Computed values

r²SCAN+rVV10 run on La3SbAsO [P2_1/m, no. 11] finished: number of 5p electrons per antimony atom in filled states = 3.8, normalized first moment of the occupied Sb 5p projected density of states about EF = -2.20 eV, number of 4s electrons per arsenic atom in filled states = 1.5, normalized first moment of the occupied As 4s projected density of states about EF = -10.50 eV, number of 4p electrons per arsenic atom in filled states = 3.8, normalized first moment of the occupied As 4p projected density of states about EF = -2.55 eV
r2SCAN run on Ni2Sc3Y [C2/m, no. 12] finished: number of 4d electrons per yttrium atom in filled states = 2.3, normalized first moment of the occupied Y 4d projected density of states about EF = -1.84 eV, number of 3d electrons per scandium atom in filled states = 1.9, normalized first moment of the occupied Sc 3d projected density of states about EF = -1.48 eV, number of 3d electrons per nickel atom in filled states = 8.8, normalized first moment of the occupied Ni 3d projected density of states about EF = -2.13 eV